Calculated properties

HSE06-D3(BJ)//r2SCAN+rVV10 predicts that an inhibitor layer of ethanol (bound by EtOH → C2H5O* + H*, opening a bond of the surface) on methylated a-SiO2 representing SiOCH, with surface densities of 2.8 nm⁻² for Si-CH3 and 1.4 nm⁻² for OH (1.45 nm² cell) (remark: r2SCAN+rVV10 missed its lab check on layers' densities and losses; one patch of a glass that a learned potential made; sensitive to the site; the slab may have a lower form; this layer may not form) has a number of molecules per unit area at saturation (until sites run out or further molecules gain over 0.8 eV less than the first) of 3.4 molecules per nm².